ZrTiSe2Te2 (P3m1), neutral Te-on-Se antisite (next to 3 Zr), 24-atom cell, from the pure elements by r2SCAN+D3(BJ) => defect formation energy 0.91 eV
La2AgAl7 (P-4m2), neutral Al vacancy (site 5 of 5), 30-atom cell, from the pure elements by HSE06 (remark: doubtful: it includes the strain energy of another functional's geometry) => defect formation energy 0.85 eV